DFT results

Mg3TiCo4 in P4/mmm, No. 123 | MVS | calculated band gap: 0.0 eV
Ag3PSe4 in Pmn2_1, No. 31, Ge-on-Ag substitution (GeAg) (site 2 of 2), 1 in 12 | r2SCAN+rVV10 | calculated widest gap near the Fermi level: 0.656 eV | calculated gap between filled and empty levels: 0.000 eV